Formula, Symmetry, Theory, Bulk modulus [GPa], experiment
PdPtCdBi, No. 63, r2SCAN meta-GGA, 122, -
ScTaC2, No. 227, r2SCAN meta-GGA, 245, -
ordered ZnGa2Se2.5S1.5, No. 4, r2SCAN meta-GGA, 49, -
Fe2O3, No. 36, r2SCAN+U, 58, "Fe2O3 (hematite, R-3c): bulk modulus = 199 GPa (isothermal, pressure derivative assumed 4, powder XRD)"